{"formula": "α-cristobalite SiO2(101) with 4.9 single silanols per nm²", "case": "O atom (in C2H6O2Sb; bonded to C and Sb; accepting an H bond from O) of the adsorbed product of the step O-Sb(OEt)2* + H2O → O-Sb(OH)(OEt)* + EtOH (earlier: Sb(OEt)3 binds at O-H and loses OEt as EtOH), coverage 0.61 per nm²", "xc": "HSE06 ΔSCF on r²SCAN+rVV10 geometries", "remark": "its lab check passed, but had no case like this; the product may have lower forms; less sure, as electrons probably drifted into a level that the hole pulls down", "O 1s core-level binding energy (CLBE, from the surface's pre-adsorption vacuum level, aligned to one measured peak) [eV]": 537.61, "oxygen 1s core-electron binding energy shift (ΔCEBE) from the same level in the substrate [eV]": -0.35}
{"formula": "Ge(100)-(2×1) with one OH and one H coadsorbed on each dimer in a non-alternating arrangement along the row", "case": "surface O atom (bonded to H and Ge, and to Mo of the adsorbate; donating an H bond to O; 0.1 Å below the adsorbate-free surface's top heavy atom) beside intact adsorbed MoO2Cl2, adsorption density 0.78 nm⁻²", "xc": "PBEsol ΔSCF on r²SCAN+rVV10 geometries", "remark": "its lab check passed, but had no case like this", "O 1s core-level binding energy (CLBE, from the surface's pre-adsorption vacuum level, aligned to one measured peak) [eV]": 536.74}
{"formula": "hydroxylated wurtzite ZnO(10-10), with 3.0 terminal OH, 3.0 bridging OH and 3.0 H2O per nm²", "case": "O atom (in C9H21O3Ti; bonded to C and Ti; accepting an H bond from O; one of 3 alike) of the adsorbed product of the step O-H* + Ti(OiPr)4 → O-Ti(OiPr)3* + iPrOH, coverage 0.75 per nm²", "xc": "PBEsol ΔSCF on r²SCAN+rVV10 geometries", "remark": "its lab check passed, but had no case like this; the product may have lower forms", "O 1s core-level binding energy (CLBE, from the surface's pre-adsorption vacuum level, aligned to one measured peak) [eV]": 535.84, "oxygen 1s core-electron binding energy shift (ΔCEBE) from the same level in the substrate [eV]": 0.79}
{"formula": "hydroxylated monoclinic HfO2(-111), with 2.3 terminal OH, 2.3 bridging OH and 2.3 H2O per nm²", "case": "surface O atom (bonded to H and Hf, and to Hf of the adsorbate; accepting an H bond from O; 0.3 Å below the adsorbate-free surface's top heavy atom) beside intact adsorbed Hf(NMe2)4, coverage 0.76 per nm²", "xc": "r²SCAN ΔSCF on r²SCAN+rVV10 geometries", "remark": "its lab check passed, but had no case like this; at best metastable, as a reacted form is lower; a bond of the surface opens", "O 1s core-level binding energy (CLBE, from the surface's pre-adsorption vacuum level, aligned to one measured peak) [eV]": 536.07, "oxygen 1s core-electron binding energy shift (ΔCEBE) from the same level in the substrate [eV]": 1.34, "initial-state term of ΔEB(O 1s) relative to the substrate line [eV]": 0.60, "final-state (screening) contribution to the O 1s binding energy shift from the substrate line [eV]": 0.74}
{"formula": "a-InGaZnO4 with OH coverage of 6.9 nm⁻²", "case": "surface O atom (bonded to Zn and Ga, and to Hf of the adsorbate; 0.5 Å below the adsorbate-free surface's top heavy atom) beside reacted Hf(NEtMe)4 (turned into C12H33HfN4 (with H from the slab, on Ga and O)), adsorption density 0.43 nm⁻²", "xc": "HSE06 ΔSCF on r²SCAN+rVV10 geometries", "remark": "its lab check passed, but had no case like this; one small patch, and a learned potential made the glass; the surface is metastable, as it has a lower form; other products may be lower", "O 1s core-level binding energy (CLBE, from the surface's pre-adsorption vacuum level, aligned to one measured peak) [eV]": 534.37, "oxygen 1s core-electron binding energy shift (ΔCEBE) from the same level in the substrate [eV]": -0.16}
{"formula": "(2×2)-O/Ru(0001) (0.25 ML, hcp hollow)", "case": "surface O atom (bonded to 2 Ru, and to Si of the adsorbate; 0.5 Å above the adsorbate-free surface's top heavy atom) beside intact adsorbed SiF2, adsorption density 0.99 nm⁻²", "xc": "RPBE ΔSCF on r²SCAN+rVV10 geometries", "remark": "its lab check passed, but had no case like this; a bond of the surface opens", "binding energy of the O 1s photoemission line (zero at the Fermi level, calibrated using one measured line) [eV]": 530.07}
{"formula": "bare bixbyite Y2O3(111)", "case": "O atom (in C2H5O; bonded to C, and to 2 Y of the surface) of reacted EtOH (split into C2H5O (on Y) and H (on O)), coverage 0.52 per nm²", "xc": "r²SCAN ΔSCF on r²SCAN+rVV10 geometries", "remark": "its lab check passed, but had no case like this; other products may be lower", "O 1s core-level binding energy (CLBE, from the surface's pre-adsorption vacuum level, aligned to one measured peak) [eV]": 535.45, "oxygen 1s core-electron binding energy shift (ΔCEBE) from the same level in the substrate [eV]": 1.65, "initial-state term of ΔEB(O 1s) relative to the substrate line [eV]": 0.72, "final-state (screening) contribution to the O 1s binding energy shift from the substrate line [eV]": 0.93}
{"formula": "bare Si(100) in the p(2×2) buckled-dimer reconstruction", "case": "O atom (bonded to Mo, and to Si of the surface; O-Mo 1.89 Å, O-surface Si 1.68 Å) of intact adsorbed MoO2Cl2, adsorption density 0.85 nm⁻²", "xc": "PBEsol ΔSCF on r²SCAN+rVV10 geometries", "remark": "its lab check passed, but had no case like this; at best metastable, as a reacted form is lower; less sure, as electrons probably drifted into a level that the hole pulls down", "O 1s core-level binding energy (CLBE, from the surface's pre-adsorption vacuum level, aligned to one measured peak) [eV]": 536.20}
{"formula": "bare (0001)-oriented slab of hexagonal La2O3", "case": "O atom (bonded to Mo, and to La of the surface; one of 2 alike) of intact adsorbed MoO2Cl2, adsorption density 0.83 nm⁻²", "xc": "PBEsol ΔSCF on r²SCAN+rVV10 geometries", "remark": "its lab check passed, but had no case like this; a little less sure, as it converged slowly", "O 1s core-level binding energy (CLBE, from the surface's pre-adsorption vacuum level, aligned to one measured peak) [eV]": 535.49}
{"formula": "(001)-oriented anatase TiO2 after surface hydroxylation (4.7 × 10¹⁴ terminal OH groups/cm²)", "case": "O atom (bonded to H and C, and to Ti of the surface) of intact adsorbed BuOH, adsorption density 0.78 nm⁻²", "xc": "PBEsol ΔSCF on r²SCAN+rVV10 geometries", "remark": "the real surface's full reconstruction is left out", "O 1s core-level binding energy (CLBE, from the surface's pre-adsorption vacuum level, aligned to one measured peak) [eV]": 539.04, "oxygen 1s core-electron binding energy shift (ΔCEBE) from the same level in the substrate [eV]": 3.35}
{"formula": "monoclinic ZrO2(-111) hydroxylated to 4.5 bridged OH groups/nm²", "case": "surface O atom (bonded to H and Zr; 0.4 Å above the adsorbate-free surface's top heavy atom) beside intact adsorbed SiMe3(OMe), adsorption density 0.75 nm⁻²", "xc": "r²SCAN ΔSCF on r²SCAN+rVV10 geometries", "remark": "its lab check passed, but had no case like this; a bond of the surface opens", "O 1s core-level binding energy (CLBE, from the surface's pre-adsorption vacuum level, aligned to one measured peak) [eV]": 535.34, "oxygen 1s core-electron binding energy shift (ΔCEBE) from the same level in the substrate [eV]": 0.68, "initial-state term of ΔEB(O 1s) relative to the substrate line [eV]": -0.35, "final-state (screening) contribution to the O 1s binding energy shift from the substrate line [eV]": 1.03}
{"formula": "clean β-Ga2O3(010) slab", "case": "surface O atom (bonded to 2 Ga, and to C of the adsorbate; 0.1 Å above the adsorbate-free surface's top heavy atom) beside intact adsorbed Mo(CO)6, adsorption density 0.73 nm⁻²", "xc": "PBEsol ΔSCF on r²SCAN+rVV10 geometries", "remark": "its lab check passed, but had no case like this; the surface is metastable, as it has a lower form", "O 1s core-level binding energy (CLBE, from the surface's pre-adsorption vacuum level, aligned to one measured peak) [eV]": 538.36, "oxygen 1s core-electron binding energy shift (ΔCEBE) from the same level in the substrate [eV]": 1.93}
{"formula": "bare diamond(100) with an (2×1) reconstruction of symmetric dimers", "case": "O atom (bonded to C, and to C of the surface) of intact adsorbed acetic acid, adsorption density 0.99 nm⁻²", "xc": "PBEsol ΔSCF on r²SCAN+rVV10 geometries", "remark": "a lower magnetic state wasn't used; at best metastable, as a reacted form is lower", "O 1s core-level binding energy (CLBE, from the surface's pre-adsorption vacuum level, aligned to one measured peak) [eV]": 537.33}
{"formula": "bare Pt(111) surface", "case": "O atom (in C5O5W; bonded to C; O-C 1.16 Å; one of 4 alike) of the adsorbed product of the step W(CO)6 → W(CO)5* + CO*, adsorption density 0.94 nm⁻²", "xc": "RPBE ΔSCF on r²SCAN+rVV10 geometries", "remark": "its lab check passed, but had no case like this; the program warned about the relaxation's electronic state; the product may have lower forms", "binding energy of the O 1s photoemission line (zero at the Fermi level, calibrated using one measured line) [eV]": 530.95}
{"formula": "W(001)/orthorhombic Hf0.5Zr0.5O2/W(001) stack with 6.0 extra O atoms per nm²", "case": "O atom (bonded to 2 Zr at 2.11 to 2.18 Å and 1 W at 2.11 Å; 1.8 Å from the defect's centre; 2.0 Å into the orthorhombic Hf0.5Zr0.5O2 from the electrode's outer plane that the polarization points towards) at an O vacancy (2.1 Å into the orthorhombic Hf0.5Zr0.5O2 from the electrode's outer plane that the polarization points towards) in a stack", "xc": "r²SCAN ΔSCF", "remark": "atoms' shifts narrowly missed their lab check; one small model of the interface; the stack has a lower, rebuilt form; the oxide's binding energies are probably too high", "O 1s CEBE (zero at EF, scale calibrated to one measured line) [eV]": 530.38}
{"formula": "fluorinated rutile SnO2(110), with 4.7 terminal F and 4.7 bridging F per nm²", "case": "O atom (in Cl2MoO2; bonded to Mo) of reacted MoO2Cl2 (turned into Cl2FMoO2 (with F from the slab, on F and Sn)), coverage 0.78 per nm²", "xc": "HSE06 ΔSCF on r²SCAN+rVV10 geometries", "remark": "its lab check passed, but had no case like this; other products may be lower", "O 1s core-level binding energy (CLBE, from the surface's pre-adsorption vacuum level, aligned to one measured peak) [eV]": 538.03, "oxygen 1s core-electron binding energy shift (ΔCEBE) from the same level in the substrate [eV]": -0.72}